r²SCAN+rVV10//rev-vdW-DF2 run on adlayer of NH3 on the Si termination of NiSi2(111), in-plane cell area 1.15 nm² (remark: not checked against measurements) finished: mean adsorption energy per adsorbate at 0.9 per nm² (negative values mean binding) = -0.95 eV, mean adsorption energy per adsorbate at 3.5 per nm² (negative values mean binding) = -0.67 eV, mean adsorption energy per adsorbate at 4.3 per nm² (negative values mean binding) = -0.54 eV, mean adsorption energy per adsorbate at 5.2 per nm² (negative values mean binding) = -0.42 eV
RPBE//rev-vdW-DF2 run on cod adlayer on Rh(111), 1.57 nm² cell, cod: 1,5-cyclooctadiene (remark: not checked against measurements) finished: mean adsorption energy per adsorbate at 0.6 per nm² (negative values mean binding) = -0.03 eV, mean adsorption energy per adsorbate at 1.3 per nm² (negative values mean binding) = 0.13 eV, mean adsorption energy per adsorbate at 1.9 per nm² (negative values mean binding) = 0.24 eV, mean adsorption energy per adsorbate at 2.5 per nm² (negative values mean binding) = 0.29 eV, mean adsorption energy per adsorbate at 3.2 per nm² (negative values mean binding) = 0.26 eV
r²SCAN+rVV10//rev-vdW-DF2 run on surface-bound CH3 on the (110) facet of tungsten, in-plane cell area 1.14 nm² (remark: lies above a mixture of thinner and denser layers in rev-vdW-DF2) finished: mean adsorption energy per adsorbate at 11.4 per nm² (negative values mean binding) = -1.78 eV
rev-vdW-DF2 run on NO adsorbate layer on Si-terminated PtSi(011), indexed with b < a < c, in-plane cell area 1.58 nm² (remark: not checked against measurements; the surface itself rearranges) finished: mean adsorption energy per adsorbate at 5.7 per nm² (negative values mean binding) = -1.42 eV, mean adsorption energy per adsorbate at 6.3 per nm² (negative values mean binding) = -1.35 eV